Computed values

Within HISS, a missing oxygen atom near the interface of o-HfO2(100) on a-SiO2 (0.7 Å beyond interface 1, inside orthorhombic HfO2) (remark: one site in one model; the same calculation in HSE06 missed its lab check) is found to have a Fermi energy, from the orthorhombic HfO2 VBM, at which charge states 0 and -1 are equally stable of 6.48 eV and a Fermi energy, from the orthorhombic HfO2 VBM, at which charge states -1 and -2 are equally stable of 6.63 eV.